First-principles data

Q: What does PET-OMAD-S (machine-learned potential) give for SnCuSc₂N₄ in P6̄m2, no. 187?
A: The minimum optical phonon frequency ω_min at the Γ point (imaginary modes negative) is -163.2 cm-1.

Task: estimate the MACE-MPA-0 (machine-learned potential) result for Ge₃S₂Se in Immm, no. 71.
Answer: minimum optical phonon frequency ω_min at the Γ point (imaginary modes negative) -91.73 cm-1

Task: estimate the GFN1-xTB (tight binding) result for CuPt-ordered Ga₂PAs (+1.5% biaxial strain in the (11-20) plane).
Answer: minimum optical phonon frequency ω_min at the Γ point (imaginary modes negative) 60.68 cm-1

Task: estimate the AM05 result for CdAu₃ in Pm3̄m, no. 221 (at 6 GPa).
Answer: minimum optical phonon frequency ω_min at the Γ point (imaginary modes negative) 86.53 cm-1

Task: estimate the r2SCAN result for Zn₂Hg₂S₃Se in P3m1, no. 156.
Answer: minimum optical phonon frequency ω_min at the Γ point (imaginary modes negative) 21.20 cm-1

Q: What does PET-OMAD-S (machine-learned potential) give for Cs₂GeSnCl₆ in P4/mmm, no. 123?
A: The minimum optical phonon frequency ω_min at the Γ point (imaginary modes negative) is -130.4 cm-1.

Task: estimate the MACE-MPA-0+D3(BJ) (machine-learned potential) result for Ga5P4As in R3m.
Answer: minimum optical phonon frequency ω_min at the Γ point (imaginary modes negative) 49.68 cm-1

Q: What does r2SCAN give for GeSi3O8 in Immm (+6.75% shear strain between [010] and [100])?
A: The minimum optical phonon frequency ω_min at the Γ point (imaginary modes negative) is 209.4 cm-1.

Task: estimate the PBEsol result for InYAl2N4 in P-42m.
Answer: minimum optical phonon frequency ω_min at the Γ point (imaginary modes negative) 135.1 cm-1, mean clamped-ion dielectric constant 6.329 and long-wavelength index of refraction (isotropic average) 2.516

Q: What does PBE+D3(BJ) give for tin(IV) selenide in P3̄m1, no. 164 (on the lattice of PtSe2)?
A: The minimum optical phonon frequency ω_min at the Γ point (imaginary modes negative) is 182.9 cm-1.

Task: estimate the r2SCAN+rVV10 result for 1T-tantalum diselenide.
Answer: minimum optical phonon frequency ω_min at the Γ point (imaginary modes negative) 149.5 cm-1

Q: What does PBE give for Cu₂SrO₂ in I4₁/amd, no. 141?
A: The minimum optical phonon frequency ω_min at the Γ point (imaginary modes negative) is 55.72 cm-1, the mean clamped-ion dielectric constant is 5.886 and the long-wavelength index of refraction (isotropic average) is 2.426.

Task: estimate the BLYP result for hexagonal vanadium diboride.
Answer: minimum optical phonon frequency ω_min at the Γ point (imaginary modes negative) 412.4 cm-1

Q: What does PBE give for VNi2 in I4/mmm?
A: The minimum optical phonon frequency ω_min at the Γ point (imaginary modes negative) is 206.3 cm-1.

Q: What does PBEsol give for LiInO2 in I41/amd (+2% uniaxial strain along [001], other dimensions held)?
A: The minimum optical phonon frequency ω_min at the Γ point (imaginary modes negative) is 124.0 cm-1.

Task: estimate the GFN1-xTB (tight binding) result for Ge₂Si in P3m1, no. 156.
Answer: minimum optical phonon frequency ω_min at the Γ point (imaginary modes negative) 53.75 cm-1

Task: estimate the PET-MAD-S 1.6 (machine-learned potential) result for Ru₄GeC₃ in R3m, no. 160 (remark: doubtful: it relaxed to a cell whose proportions differ from the given one's by over 8%).
Answer: minimum optical phonon frequency ω_min at the Γ point (imaginary modes negative) 93.58 cm-1

Q: What does PBE give for Mg3ZnO4 in Cmmm (+1.2% biaxial strain in the (001) plane)?
A: The minimum optical phonon frequency ω_min at the Γ point (imaginary modes negative) is 137.7 cm-1 and the mean clamped-ion dielectric constant is 3.718.

Task: estimate the PBE result for PbSnSe₂ in R3̄m, no. 166 (-3.6% biaxial strain in the (10-10) plane, other dimensions held).
Answer: minimum optical phonon frequency ω_min at the Γ point (imaginary modes negative) 41.51 cm-1

Q: What does PET-OMAD-S (machine-learned potential) give for CsSn2PCl6 in P4/mmm?
A: The minimum optical phonon frequency ω_min at the Γ point (imaginary modes negative) is -40.85 cm-1.

Task: estimate the Tersoff (force field) result for GeSi3 in P21/m (at 3 GPa).
Answer: minimum optical phonon frequency ω_min at the Γ point (imaginary modes negative) 127.2 cm-1

Q: What does LDA give for HZO in P4̄m2, no. 115 (+1.5% biaxial strain in the (001) plane)?
A: The minimum optical phonon frequency ω_min at the Γ point (imaginary modes negative) is 87.25 cm-1.

Q: What does PET-OMAD-S (machine-learned potential) give for ZnCdMgO₃ in P3m1, no. 156 (+3% uniaxial strain along [0001])?
A: The minimum optical phonon frequency ω_min at the Γ point (imaginary modes negative) is 61.17 cm-1.

Task: estimate the SevenNet-0 (machine-learned potential) result for Ru₂CeSi₂ in I4/mmm, no. 139 (-1.5% biaxial strain in the (001) plane, other dimensions held).
Answer: minimum optical phonon frequency ω_min at the Γ point (imaginary modes negative) 85.88 cm-1